First-principles data

1. MgZn3O4 in Pmn21, carriers: both: HSE06 (remark: or more) minimum vertical separation between the two lowest conduction bands near the CBM (HSE06) 3 eV